Calculated properties

Q: What does r²SCAN on a learned potential's paths give for Ba migration by the interstitial mechanism in tetragonal BaTiO3 (P4mm) (charge: 2, path: the easiest that leads in all three directions)?
A: The energy barrier for 3D migration is 1.23 eV.

Q: What does r²SCAN+rVV10 give for the (010) facet of copper tin antimonide CuSn$_{2}$Sb$_{3}$ (Cc, #9) (Sn-terminated, with Sb beneath)?
A: The out-of-plane displacement of outer tin atoms (positive away from the slab centre) is -1.47 Å.

Task: estimate the r²SCAN with HSE06 band edges result for Fe on the Zn site (FeZn) in BaZn(BO$_{3}$)F (P$\bar{6}$, #174).
Answer: zero-phonon line for hole capture in charge state 0 3.00 eV, structural relaxation energy after a defect of charge 0 captures a hole 1.29 eV, mean phonon energy ħω for hole capture at q = 0 71 meV, lower bound on the HR factor for hole capture at charge 0 18.2, classical hole capture barrier from the configuration coordinate diagram (initial charge 0) 0.57 eV and free-to-bound emission peak (radiative hole capture, initial q = 0) 1.72 eV

Task: estimate the r²SCAN on a learned potential's paths result for $\mathrm{V_{Zr}}$ migration in intermetallic Zr$_{2}$Au (I4/mmm, #139) (path: the easiest).
Answer: E$_{mig}$ 0.72 eV

Q: What does r²SCAN with HSE06 band edges give for N on the S site (NS) in CaB$_{4}$S$_{7}$ (Pmn2$_{1}$, #31) (4b site (0.24, 0.84, 0.51)) (remark: further charges may be stable)?
A: The zero-phonon energy for electron capture at a centre of charge 0 is 3.19 eV, the Franck–Condon relaxation energy on electron trapping by the 0 charge state is 0.39 eV, the average phonon energy ⟨ħω⟩ for electron trapping at a defect of charge 0 is 51 meV, the lower limit of the Huang-Rhys parameter for electron capture at q = 0 is 7.6, the classical electron capture barrier for charge state 0 is 5.02 eV and the peak emission energy E$_{em}$ for electron capture at charge 0 (if radiative) is 2.80 eV.

Q: What does r2SCAN meta-GGA give for the (001) surface of AgScSnS4 (Imma) (ending in Ag over 2 S, from the bulk band edges)?
A: The IP is 5.57 eV.

Task: estimate the r2SCAN meta-GGA result for the (11-20) surface of 10H-ZnS (P63mc) (ending in ZnS over ZnS).
Answer: direction-averaged surface stress (tensile positive) 0.1 N/m

Task: estimate the r2SCAN meta-GGA result for scheelite-type strontium tungsten oxide.
Answer: volume 14.7 A^3/atom

Q: What does r2SCAN meta-GGA give for a vacancy–O defect pair (VN–ON) in 2H-aluminium nitride (remark: O_N–v_N(+4) may not be converged)?
A: The association energy (($\mathrm{O_{N}}$–$\mathrm{V_{N}}$)$^{••••}$ formed from $\mathrm{O_{N}}^{•}$ + $\mathrm{V_{N}}^{•••}$, positive = bound) is -1.35 eV.

Q: What does r²SCAN+U give for the (010) facet of VO$_{2}$ (vanadium(IV) oxide) (Pca2$_{1}$, #29) (O-terminated, with V, O and O beneath, from the bulk band edges)?
A: The EA is 5.90 eV.

Task: estimate the r2SCAN meta-GGA result for the (110) surface of Fe3Co (P4/mmm) (ending in half a plane of FeCo over 2 Fe).
Answer: work function 3.92 eV

Q: What does HSE06 hybrid DFT give for the strontium tin oxide SrSnO$_{2}$ (Pmmn, #59)?
A: The computed monolayer band gap is 1.67 eV.

Q: What does r2SCAN meta-GGA give for the (131) facet of lanthanum palladium tin germanide LaPdSnGe (Cmcm, #63) (Pd-terminated, with LaSn beneath)?
A: The direction-averaged surface stress (tensile positive) is 1.3 N/m.

Q: What does r²SCAN+U give for the nickel vanadium oxide NiV$_{3}$O$_{8}$ (P1, #1)?
A: The net magnetic moment μ is 0.25 μB per atom.

Task: estimate the r²SCAN+rVV10 result for the (010) facet of Na$_{3}$GeTe$_{3}$ (P2$_{1}$/c, #14) (Na-terminated, with Te beneath, from the bulk band edges).
Answer: IP 4.30 eV

Q: What does r2SCAN meta-GGA give for the (100) facet of intermetallic CaPtAl (Pnma, #62) (Ca-terminated, with Al beneath)?
A: The direction-averaged surface stress (tensile positive) is 1.9 N/m.